Within r2SCAN+rVV10, neutral Te(i) in PdZrTe4 [P-3m1] (24-atom host supercell) is found to have a density of states within about 0.4 eV of the Fermi level of 0.451 states/eV per atom.

Within OFR2, a neutral Mg-on-Ru antisite in Mg2RuSn [P63/mmc] (32-atom cell) (remark: doubtful: the average over energy may be far from the value at the Fermi level itself, and can even change the other way) is found to have a density of states within about 0.4 eV of the Fermi level of 0.532 states/eV per atom.

Within SOGGA, Sc(Mo) in MoTaSi2C4 [P3m1] (sublattice concentration 1/4) is found to have a density of states within about 0.4 eV of the Fermi level of 0.356 states/eV per atom.

Within DFT-LDA, Ta substituting for Hf (12-fold site) in Hf6VAs2 [P31m] (1 in 18) is found to have a density of states within about 0.4 eV of the Fermi level of 0.763 states/eV per atom.

Within HSEsol, a neutral N vacancy (4-fold site) in Zr5N5O2 [C2/m] (36-atom cell) is found to have a density of states within about 0.4 eV of the Fermi level of 0.118 states/eV per atom.

Neutral V(Sr) in CoSrGe2 [R-3m] (32-atom host supercell) was studied in r2SCAN meta-GGA, where its density of states within about 0.4 eV of the Fermi level equals 0.482 states/eV per atom, its spin polarisation near the Fermi level equals -34.75 % and its largest spin moment on one atom equals 1.172 μB.

Mo3Ta3Hf2C8 [P1] was studied in HSE06 hybrid DFT, where its density of states within about 0.4 eV of the Fermi level equals 0.214 states/eV per atom.

Cu(Ni) (site 2 of 2) in Ni2MgSbO6 [R3] (sublattice concentration 1/8) was studied in GGA-PBEsol, where its density of states within about 0.4 eV of the Fermi level equals 0.280 states/eV per atom, its spin polarisation near the Fermi level equals 51.34 %, its net spin moment of the cell equals 8.996 μB and its largest spin moment on one atom equals 1.225 μB.